formula  space group  case  theory  remark  theoretical band gap [eV]
In₃Al₂As₂Sb₃  R3m  -2% biaxial strain in the (0001) plane  PBE  -  0.00
In₂Ga₃AlSb₆  P3m1  +4.5% shear strain between [1-100] and [11-20]  HSE06  doubtful: the step to a band edge, which was taken from another method's bands, may not hold here  0.00
Ge₂Si₃  C2/m  +1% biaxial strain in the (001) plane  HSE06@PBE  -  0.92
orthorhombic ferrous selenide  Cmme  +1.5% biaxial strain in the (001) plane, other dimensions held  rVV10  -  0.00